First-principles data

1. Ca3Mg2In2 [Immm]: HSE12s density of electronic states g(E) within roughly 0.2 eV on either side of the Fermi level 0.382 states/eV per atom